Calculations on a free-standing (101) film of 8 cation layers cut from polar orthorhombic (Pca21) ZrO2 (polar axis c, at +1.5% biaxial strain, bare) with PBEsol on r2SCAN+rVV10 geometries (remark: not checked against measurements; includes the effect of the field from its faces' net charge; it may have no barrier to the lower form; only metastable) yield a slab excess energy over the equally strained bulk, divided by the combined area of both faces of 1.716 J m-2 and an excess energy over the strain-free bulk monoclinic polymorph (P21/c) of 584.9 meV per cation.

Calculations on an O atom (bonded to 2 In and 1 Zn; 3.79 Å from the defect) at an O vacancy (charge +2; the missing O was bonded to 2 In and 1 Zn; nearest metals In at 2.6 Å, In at 2.6 Å, Zn at 2.9 Å, Ga at 3.1 Å and In at 3.5 Å) in non-crystalline In–Ga–Zn oxide with [In]:[Ga]:[Zn] = 3:1:1 with r2SCAN meta-GGA (remark: such values missed their lab check; a learned potential made the glass; includes a lasting rearrangement of the glass) yield a ¹⁷O quadrupole coupling constant (C_Q) of 4.56 MHz and an EFG asymmetry parameter η of 0.71.